Q: What does AM05 give for chalcopyrite MgSiAs2 (remark: doubtful: it includes the strain energy of another functional's geometry)?
A: The formation energy is -0.29 eV per atom.

Q: What does PET-MAD-S 1.6 (machine-learned potential) give for HfTiN2 [No. 123]?
A: The formation energy is -1.93 eV per atom.

Task: estimate the DFT (LDA) result for Hf4TiSnS12 [No. 2] (remark: doubtful: it includes the strain energy of another functional's geometry).
Answer: formation energy -1.41 eV per atom

Task: estimate the DFT-PBE result for alpha-KHF2 [I4/mcm] (remark: doubtful: it includes the strain energy of another functional's geometry).
Answer: formation energy -2.28 eV per atom
Experimentally, it has a formation enthalpy of -920.1 kJ/mol, or -2.384 eV/atom (tetragonal, 298 K).

Q: What does SevenNet-l3i5 (machine-learned potential) give for a sheet of Nb4Te3SSe4?
A: The formation energy is -0.68 eV per atom.

Task: estimate the DFT-r2SCAN result for a sheet of W2Se3S [No. 8] (1 monolayer) (remark: doubtful: it includes the strain energy of another functional's geometry).
Answer: formation energy -0.66 eV per atom

Q: What does DFT-r2SCAN give for Li2TaNbO6 [No. 148]?
A: The formation energy is -2.85 eV per atom.

Q: What does DFT-PBEsol give for zinc blende CdO?
A: The formation energy is -0.99 eV per atom.
Experimentally, CdO (cubic, Fm-3m) has a formation enthalpy of -60.86 kcal/mol (298 K).

Q: What does DFT (LDA) give for PdTeSe [No. 198]?
A: The formation energy is -0.33 eV per atom.

Q: What does DFT-PBE give for Hf4CN [No. 65]?
A: The formation energy is -0.95 eV per atom.

Q: What does MACE-MPA-0+D3(BJ) (machine-learned potential) give for InGaSb2 [Pmn21]?
A: The formation energy is -0.08 eV per atom.

Task: estimate the MACE-MPA-0 (machine-learned potential) result for Zn4TeSe2O [No. 111].
Answer: formation energy -0.75 eV per atom

Q: What does PET-OMAD-S (machine-learned potential) give for SnGeSeS3 [No. 6] (remark: doubtful: it includes the strain energy of another functional's geometry)?
A: The formation energy is -0.31 eV per atom.

Task: estimate the DFT-PBEsol result for Bi2AlGaO6 [No. 146].
Answer: formation energy -1.86 eV per atom

Task: estimate the PW91 result for Sc2Ta2GaAs [No. 22] (remark: doubtful: it includes the strain energy of another functional's geometry).
Answer: formation energy -0.51 eV per atom

Q: What does DFT-r2SCAN give for ZrTiSi2O8 [No. 1] (remark: doubtful: it includes the strain energy of another functional's geometry)?
A: The formation energy is -3.17 eV per atom.

Q: What does DFT-r2SCAN give for 2H beta-GaSe (remark: doubtful: it includes the strain energy of another functional's geometry)?
A: The formation energy is -0.69 eV per atom.
In the lab, GaSe (phase not stated) shows a formation enthalpy of -35 kcal/mol (298 K, combustion calorimetry).

Q: What does DFT-r2SCAN give for Hf2CoNiPt2Si4 [No. 8] (remark: doubtful: it includes the strain energy of another functional's geometry)?
A: The formation energy is -0.76 eV per atom.

Q: What does DFT-PBE give for Co2GeSi [No. 4] (remark: doubtful: it includes the strain energy of another functional's geometry)?
A: The formation energy is -0.38 eV per atom.

Task: estimate the SevenNet-0 (machine-learned potential) result for ZnCdAl4O8 [No. 216].
Answer: formation energy -2.55 eV per atom

Task: estimate the revPBE result for SnGeSi8C10 [No. 6] (remark: doubtful: it includes the strain energy of another functional's geometry).
Answer: formation energy -0.03 eV per atom

Q: What does DFT-r2SCAN give for CO2 [No. 180]?
A: The formation energy is -0.67 eV per atom.

Task: estimate the DFT-PBEsol result for Pd2Ni5IrSi8 [No. 8].
Answer: formation energy -0.61 eV per atom

Task: estimate the r²SCAN+SOC result for a sheet of TiSnSe4 [P2/m] (1 layer) (remark: doubtful: it includes the strain energy of another functional's geometry).
Answer: formation energy -0.78 eV per atom